DFT results

the second transition state in the aqueous cleavage of the Si-N bond of SiF2-NH in the ring SiF2NH(SiH2NH) (a cluster model of silicon nitride) by water (helped by H3PO4), 3 further explicit waters, etchant at 1 mol/L, associative path; at this point: 3 H transfers by ωB97M-V/SMD//B3LYP-D4 -> Si-N WBO (bond to leaving group) 0.70, net atomic charge of the silicon centre from intrinsic atomic orbitals 1.88 e, q_IAO(leaving N) -1.18 e